Simulation summary

DFT-r2SCAN run on indium zinc oxide (amorphous, 5 In per 1 Zn), In atom (bonded to 6 O; 3.58 Å from the defect) at an O vacancy (charge 0; the missing O was bonded to 3 In; nearest metals In at 1.8 Å, In at 1.9 Å, In at 2.2 Å, Zn at 3.4 Å and Zn at 3.5 Å) (remark: such values missed their lab check, which had only other elements; a learned potential made the glass; it may ionize in a larger cell; includes a lasting rearrangement of the glass) finished: indium-115 quadrupolar coupling C_Q = -271 MHz, electric-field-gradient (EFG) asymmetry η = 0.63
DD-RSH-CAM run on rhombohedral bismuth selenide, Cᵢ defect finished: C–Se nearest-neighbour bond length for charge +4 = 1.84 Å, C–Se nearest-neighbour bond length for charge +3 = 1.87 Å, C–Se nearest-neighbour bond length for charge 0 = 1.81 Å, C–Se nearest-neighbour bond length for charge -2 = 1.90 Å